Computed values

| formula | system | theory | Ga–P(leaving group) distance [Å] | imaginary frequency magnitude [cm^-1] |
|---|---|---|---|---|
| transition state 2 for oxidative attack of aqueous H₂O₂ on the Ga-P bond of the GaP model cluster Ga(OH)₂(H₂O)-PH₂ | 3 further explicit waters, etchant at 1 mol/L, multistep oxidation; at this point: H transfer | B3LYP-D4/C-PCM | 2.366 | 1111 |